When a neutral tantalum-on-aluminum antisite defect in Ta$_{3}$AlB$_{8}$ (P6/mmm) (calculated in a cell of 48 atoms) is calculated with r2SCAN, the DOS within ~0.4 eV of E$_{F}$ is 0.252 states/eV per atom.
When LaAl$_{2}$Ge$_{2}$ (P$\bar{3}$m1) is calculated with SOGGA, the DOS within ~0.4 eV of E$_{F}$ is 0.371 states/eV per atom.
When Zn substituting for Ga in Ca5Ga2Al (Fmmm) (1 in 8) is calculated with HSE06, the DOS within ~0.4 eV of E$_{F}$ is 0.576 states/eV per atom.
We ran r2SCAN+SOC on a neutral vacancy on the gold sublattice in Sc$_{3}$Au$_{2}$CuZn$_{3}$ (P31m) (calculated in a cell of 27 atoms) and found that its DOS within ~0.4 eV of E$_{F}$ is 0.614 states/eV per atom.